Simulation summary

Within r²SCAN+D3(BJ), ordered GaTe$_{0.625}$Se$_{0.25}$S$_{0.125}$ [Pm] is found to have an atomic volume of 28.0 Å^3/atom.

A neutral Cd vacancy (next to 3 S and 1 Te) in ordered CdS$_{0.5}$Te$_{0.5}$ [Pmn2$_{1}$] (32-atom cell, μ$_{i}$ = μ$_{i}$(pure element)) was studied in DFT (r2SCAN), where its E$_{f}$ equals 3.50 eV.

The (100) surface of Cu2HfS3 [P21/m] (6.0 Å film) was studied in HSE12s+SOC, where its calculated direct gap E$_{g}$,dir equals 1.833 eV.

Within OFR2, the neutral H interstitial in Cs$_{2}$CuMnCl$_{6}$ [I4/mmm] (30-atom cell, μ$_{i}$ = μ$_{i}$(pure element)) (remark: doubtful: it includes the strain energy of another functional's geometry) is found to have an E$_{f}$ of 0.50 eV.

A neutral Zr vacancy (next to 4 S and 2 Se) in a sheet of Zr3S2Se3Te (27-atom cell) was studied in HSE12, where its calculated widest band gap in the vicinity of the Fermi level equals 1.755 eV and its calculated energy separation between the highest filled and lowest empty states equals 1.755 eV.

The (1 1 0) surface of NbRhAl$_{2}$ [P4/mmm] (film thickness 4.1 Å) was studied in DFT (r2SCAN), where its calculated band gap E$_{g}$ equals 0.00 eV.

An I atom occupying a Te lattice site (site 3 of 3) in Ag$_{3}$VTe$_{4}$ [Pmn2$_{1}$] (substituted fraction x = 1/16) was studied in DFT (r2SCAN), where its lattice parameter a equals 8.753 Å, its b equals 7.649 Å, its c-axis length equals 7.428 Å, its average distance from the dopant site to its 4 nearest neighbors equals 2.930 Å and its change in cell volume per atom equals 1.051 %.

An In atom occupying a Cd lattice site (site 1 of 4) in Cd$_{6}$S$_{5}$Se [R3] (substituted fraction x = 1/12) was studied in MACE-MPA-0 (machine-learned potential), where its energy of substitution equals 0.46 eV.

Heusler ScCu2Ga [Fm-3m] was studied in DFT (r2SCAN), where its DOS within ~0.2 eV of E$_{F}$ equals 0.317 states/eV per atom and its Fermi velocity averaged over the Fermi surface equals 6.461 10⁵ m/s.

Within v2-sregTM, an Al atom occupying a Ga lattice site in TiNbGaC [P6$_{3}$mc] (x_Al = 12.5%) is found to have a DOS within ~0.4 eV of E$_{F}$ of 0.340 states/eV per atom.

Within hybrid DFT (HSE06), BaZn$_{2}$Al [R-3m] (remark: doubtful: it includes the strain energy of another functional's geometry) is found to have a formation energy of -0.18 eV/atom.

Within revM06, ordered KSbS$_{0.5}$Se$_{1.5}$ [P1] is found to have a calculated band gap E$_{g}$ of 3.34 eV.

Within DFT (LDA), the (0001) surface of VSn$_{2}$ [P6$_{4}$22] (film thickness 4.9 Å) is found to have a work function of 4.52 eV.

CaBiSe$_{2}$Br [C2/m] was studied in hybrid DFT (HSE06), where its calculated band gap E$_{g}$ equals 2.28 eV.

Within rMS-RPBEl, a neutral Sn interstitial in MgZr6Sn [P-6m2] (24-atom cell, from the pure elements) (remark: doubtful: it includes the strain energy of another functional's geometry) is found to have an E$_{f}$ of 2.60 eV.

Sc3NiCu2 [Cmmm] was studied in r²SCAN+rVV10, where its DOS within ~0.4 eV of E$_{F}$ equals 0.654 states/eV per atom.

Within hybrid DFT (HSE06), a (010) film of Sr$_{2}$Zn$_{3}$O$_{5}$ (thickness ≈ 8 Å, indices referred to the ordered cell) is found to have a calculated band gap E$_{g}$ of 2.93 eV.

The (0 0 1) surface of GdLuO$_{3}$ [Pnma] (film thickness 5.6 Å) was studied in DFT (r2SCAN), where its largest local magnetic moment (spin contribution) equals 6.756 μ_B.

A S atom occupying an At lattice site (site 1 of 2) in LaFAt$_{2}$ [R3m] (substituted fraction x = 1/14) was studied in HSE06+D3(BJ), where its calculated widest band gap in the vicinity of the Fermi level equals 3.135 eV and its calculated energy separation between the highest filled and lowest empty states equals 0.000 eV.

The (11-20) surface of CaZnPH [P6$_{3}$mc] (film thickness 4.0 Å) was studied in DFT (r2SCAN), where its electron affinity χ equals 2.36 eV.

The (3 1 1) surface of IrSn$_{2}$ [Fm-3m] (film thickness 3.8 Å) was studied in hybrid DFT (HSE06) (remark: doubtful: it includes the strain energy of another functional's geometry), where its surface energy equals 1.18 J/m^2.

Pb substituting for Pt (next to 3 Al and 5 Ru) in Ru3Pt4NiAl4 [Cm] (1 in 12) was studied in HSEsol, where its DOS within ~0.4 eV of E$_{F}$ equals 0.474 states/eV per atom.

Within DFT (PBEsol), Ni substituting for Co (next to 6 Co, 3 Rh and 3 Ru) in Ru5Rh3Co4 [P3m1] (6.25% Ni) is found to have a DOS within ~0.4 eV of E$_{F}$ of 1.085 states/eV per atom, an electron spin polarization in an energy window around E$_{F}$ of -10.34 %, a total spin magnetic moment of the cell of 22.18 μ_B and a largest local magnetic moment (spin contribution) of 1.705 μ_B.

Within hybrid DFT (HSE06), the (11-20) surface of ScSnO$_{2}$ [R-3m] (film thickness 9.6 Å) (remark: doubtful: it includes the strain energy of another functional's geometry) is found to have a surface energy of 1.03 J/m^2.